Simulation summary

1. MoNbS2Se2 in #156, neutral S-site vacancy (next to 3 Mo), supercell of 24 atoms: r2SCAN+D3(BJ) density of states within about 0.4 eV of the Fermi level 0.418 states/eV per atom
2. Sb2Se2Te in #166, neutral H interstitial defect, 35-atom supercell, +1% in-plane biaxial strain, (0001)-oriented in the ordered crystal's frame, pure-element reservoirs: PBE+D3(BJ) defect formation energy 0.95 eV